{"formula": "(2×1) Ge(100) with one hydrogen atom chemisorbed on each atom of the surface dimers", "case": "etch step (*Ge)2(*GeH)Ge(CH3) + HCl(g) → (*Ge)2GeCl(CH3) + *GeH2 (HCl breaking the Ge-Ge dimer bond), 1.28 nm² cell", "xc": "r²SCAN+rVV10", "remark": "not checked against measurements", "adsorption energy before reaction (negative if bound) [eV]": -0.16, "reaction energy (from the separated reactants to the product) [eV]": -0.43}
{"formula": "α-cristobalite SiO2(101) slab with 4.9 single Si–OH groups per square nanometer of surface", "case": "reaction O-Ta(NMe2)3(OH)* + H2O → O-Ta(NMe2)2(OH)2* + HNMe2 (co-reactant's ligand exchange; following O-H* + Ta(NMe2)5 → O-Ta(NMe2)4* + HNMe2 and then O-Ta(NMe2)4* + H2O → O-Ta(NMe2)3(OH)* + HNMe2; the grafted Ta is bonded to one O of the surface), 1.63 nm² cell", "xc": "RPBE//r²SCAN+rVV10", "remark": "not checked against measurements", "adsorption energy before reaction (negative if bound) [eV]": -0.40, "reaction energy (from the separated reactants to the separated products) [eV]": -0.70, "reaction energy (from the separated reactants to the adsorbed products, before desorption) [eV]": -0.79, "desorption energy of the gaseous product [eV]": 0.09}
{"formula": "hydroxylated wurtzite ZnO(0001), with 5.6 bridging OH per nm²", "case": "reaction O-H* + InCp → O-In* + CpH (first ligand exchange), 1.08 nm² cell", "xc": "r²SCAN+rVV10", "remark": "not checked against measurements; a bond of the adsorbed molecule has already changed; the polar slab has an unscreened field", "adsorption energy before reaction (negative if bound) [eV]": -1.40}
{"formula": "hydroxylated (010) surface of β-Ga2O3 with terminal and bridging OH densities of 5.8 and 5.8 nm⁻², respectively", "case": "reaction O-SnMe(NMe2)2* + H2O → O-SnMe(NMe2)(OH)* + HNMe2 (co-reactant's ligand exchange; following O-H* + SnMe(NMe2)3 → O-SnMe(NMe2)2* + HNMe2; the grafted Sn is bonded to one O and one OH of the surface), 1.37 nm² cell", "xc": "RPBE//r²SCAN+rVV10", "remark": "not checked against measurements", "adsorption energy before reaction (negative if bound) [eV]": -0.02, "reaction energy (from the separated reactants to the separated products) [eV]": -1.44, "reaction energy (from the separated reactants to the separated products, at the best site found) [eV]": -1.59, "reaction energy (from the separated reactants to the adsorbed products, before desorption) [eV]": -0.21}
{"formula": "hydroxylated monoclinic HfO2(-111), with 2.3 terminal OH and 2.3 bridging OH per nm²", "case": "reaction O-H* + AlMeCl2 → O-AlCl2* + CH4 (first ligand exchange), 1.31 nm² cell", "xc": "RPBE//r²SCAN+rVV10", "remark": "not checked against measurements", "adsorption energy before reaction (negative if bound) [eV]": -1.31, "reaction energy (from the separated reactants to the separated products) [eV]": -2.28, "reaction energy (from the separated reactants to the separated products, at the best site found) [eV]": -2.75, "reaction energy (from the separated reactants to the adsorbed products, before desorption) [eV]": -2.19, "desorption energy of the gaseous product [eV]": -0.09}
{"formula": "Si(100)-(2×1), with one H on each dimer atom", "case": "reaction Si-H* + Ta(NMe2)5 → Si-NMe2* + TaH(NMe2)4 (ligand's swap with surface hydrogen), 1.18 nm² cell", "xc": "r²SCAN+rVV10", "remark": "not checked against measurements", "adsorption energy before reaction (negative if bound) [eV]": -0.80, "reaction energy (from the separated reactants to the separated products) [eV]": 0.12, "reaction energy (from the separated reactants to the adsorbed products, before desorption) [eV]": 0.16, "desorption energy of the gaseous product [eV]": -0.03}
{"formula": "hydroxylated rutile-phase SnO2(110) bearing 4.7 terminal and 4.7 bridging OH groups per nm²", "case": "reaction O-InEt2* + H2O → O-InEt(OH)* + C2H6 (co-reactant's ligand exchange; following O-H* + InEt3 → O-InEt2* + C2H6; the grafted In is bonded to one O and one OH of the surface), 1.29 nm² cell", "xc": "RPBE//r²SCAN+rVV10", "remark": "not checked against measurements; sensitive to the slab's thickness", "adsorption energy before reaction (negative if bound) [eV]": -0.38, "reaction energy (from the separated reactants to the separated products) [eV]": -1.12, "reaction energy (from the separated reactants to the adsorbed products, before desorption) [eV]": -0.90, "desorption energy of the gaseous product [eV]": -0.22}
{"formula": "amorphous Si3N4 surface terminated with 4.3 NH2 and 4.3 NH per nm²", "case": "etch step (*N)3SiF + HF(g) → (*N)2SiF2 + *NH (HF breaking the Si-N back bond), at the Si that starts bonded to F at 1.61, N at 1.74, N at 1.74 and N at 1.75 Å, whose 1.75 Å bond breaks, 1.16 nm² cell", "xc": "HSE06-D3(BJ)//r²SCAN+rVV10", "remark": "not checked against measurements; a proton is already shared or passed in the adsorbed state; one patch of a glass that a learned potential made; one site of one small amorphous model; the surface is metastable, as it has a lower form", "adsorption energy before reaction (negative if bound) [eV]": -0.80}
{"formula": "H-covered Si(001)-2×1", "case": "reaction GeH3SiH3(g) + H* → GeH3* + SiH4(g) (exchange with a surface group; the molecule's Ge atom gives one of its own H atoms to the leaving group, and takes the surface's) at a surface Ge atom next to Si, 2.36 nm² cell", "xc": "rev-vdW-DF2//r²SCAN+rVV10", "remark": "not checked against measurements", "adsorption energy before reaction (negative if bound) [eV]": -0.37, "reaction energy (from the separated reactants to the separated products) [eV]": -0.44, "reaction energy (from the separated reactants to the adsorbed products, before desorption) [eV]": -0.68, "desorption energy of the gaseous product [eV]": 0.23}
{"formula": "α-Al2O3(0001), hydroxylated, 15.3 bridging OH groups/nm²", "case": "reaction O-AlEt2* + OH → O-AlEt(OH)* + Et (ligand's substitution by a radical; following O-H* + AlEt3 → O-AlEt2* + C2H6; the grafted Al is bonded to one O and one OH of the surface), 1.37 nm² cell", "xc": "HSE06-D3(BJ)//r²SCAN+rVV10", "remark": "not checked against measurements; an electron probably moves on adsorption; the surface has already gained unpaired spins", "adsorption energy before reaction (negative if bound) [eV]": -1.96}
{"formula": "hydroxylated (001) surface of anatase TiO2 with 4.7 terminal OH per nm²", "case": "etch step *Ti + *OH + HF(g) → *Ti-F + H2O(g) (HF turning OH into H2O), 1.28 nm² cell", "xc": "ωB97M-V//r²SCAN+rVV10", "remark": "not checked against measurements", "adsorption energy before reaction (negative if bound) [eV]": -0.63, "reaction energy (from the separated reactants to the separated products, at the best site found) [eV]": -0.46, "reaction energy (from the separated reactants to the adsorbed products, before desorption) [eV]": -0.26}
{"formula": "bixbyite In2O3(111) with a bridging hydroxyl coverage of 3.4 OH/nm²", "case": "reaction O-H* + InMe2(OiPr) → O-InMe(OiPr)* + CH4 (first ligand exchange), 1.78 nm² cell", "xc": "r²SCAN+rVV10", "remark": "not checked against measurements", "adsorption energy before reaction (negative if bound) [eV]": -2.79, "reaction energy (from the separated reactants to the separated products) [eV]": -2.42, "reaction energy (from the separated reactants to the adsorbed products, before desorption) [eV]": -2.63, "desorption energy of the gaseous product [eV]": 0.21}
{"formula": "bare zinc-blende ZnS(110)", "case": "etch step CH3F(g) → CH3 (on 1 S) + F (on 1 Zn) (CH3F breaking its C-F bond), 1.22 nm² cell", "xc": "RPBE//r²SCAN+rVV10", "remark": "not checked against measurements", "adsorption energy before reaction (negative if bound) [eV]": 0.04, "reaction energy (from the separated reactants to the product) [eV]": 0.15}
{"formula": "InP(100) 2×2 reconstruction with one H per surface P dimer", "case": "etch step *PH + HCl(g) → Cl (on 2 In) + *PH-H (HCl splitting its H-Cl bond), 1.39 nm² cell", "xc": "r²SCAN+rVV10", "remark": "not checked against measurements", "adsorption energy before reaction (negative if bound) [eV]": -0.40, "reaction energy (from the separated reactants to the product) [eV]": -1.05}
{"formula": "diamond(111), with one H on each top C atom", "case": "reaction C-H* + ZnEt2 → C-ZnEt* + C2H6 (ligand exchange on a hydrogen-ended surface), 0.88 nm² cell", "xc": "ωB97M-V//r²SCAN+rVV10", "remark": "not checked against measurements", "adsorption energy before reaction (negative if bound) [eV]": -0.56, "reaction energy (from the separated reactants to the separated products) [eV]": -0.21, "reaction energy (from the separated reactants to the adsorbed products, before desorption) [eV]": -0.50, "desorption energy of the gaseous product [eV]": 0.29}